Computed values

We ran HSE06 on the neutral molybdenum vacancy (VMo) in a sheet of ordered W$_{0.5}$Mo$_{0.5}$S$_{2}$ (calculated in a cell of 36 atoms) and found that its calculated HOMO-LUMO gap is 0.692 eV.
We ran r2SCAN+rVV10 on an isolated sheet of rhombohedral S$_{2}$W (1 monolayer) and found that its conduction band minimum below the vacuum level is 3.83 eV.
When AuCu$_{2}$Sn [Ama2] is calculated with PET-OMAD-S (machine-learned potential) (remark: without LO-TO splitting), the maximum zone-center phonon frequency (no LO-TO splitting) is 195 cm^-1.
When the (110) facet of CoNi [P4/mmm] (6.9 Å thin film) is calculated with PBEsol, the avg. NN distance r$_{NN}$ is 2.391 angstrom, the z$_{max}$ − z$_{min}$ of the slab's atomic positions is 5.103 angstrom and the minimum interatomic distance is 2.381 angstrom.
As measured, N4Si3 (P63/m) has a static permittivity of 7.9 (β, ceramic, 298 K). We ran PBE on β-N$_{4}$Si$_{3}$ and found that its static dielectric constant κ is 8.2.
When the (11-20) surface of InGaAlP3 [P3m1] (4.0 Å film) is calculated with PBE, the conduction band minimum below the vacuum level is 3.57 eV.
We ran PBEsol on NTaZr [P4/nmm] and found that its formation energy from the elements is -0.88 eV atom⁻¹.
We ran PBEsol on AlInO$_{3}$ [R3c] and found that its K$_{0}$ is 181 GPa.
We ran PBE+U on MoO$_{9}$W$_{2}$ [Cmmm] (remark: doubtful) and found that its m$_{h}$* (harmonic average over directions) is 1.933 m0.
When the neutral oxygen vacancy (VO) (next to 1 Mg and 3 Zn) in CdMg$_{3}$O$_{6}$Zn$_{2}$ [P3m1] (36-atom supercell, referenced to the pure elements) is calculated with SevenNet-l3i5 (machine-learned potential), the formation enthalpy is 4.68 eV.
We ran rev-vdW-DF2 on an isolated sheet of FeI$_{4}$Li [C2/m] (1 monolayer) and found that its magnetic moment is 0.74 Bohr magnetons per atom.
When C$_{3}$GeSi$_{3}$Sn [Pm] is calculated with PBE+D3, the density of electronic states g(E) within roughly 0.4 eV on either side of the Fermi level is 0.082 states/eV per atom.